formula; symmetry; system; method; remark; highest Γ-point phonon frequency [cm-1]
Zn3Cd3SeTe5; P3m1; at p = 1 GPa; Stillinger-Weber (force field); without LO-TO splitting; 293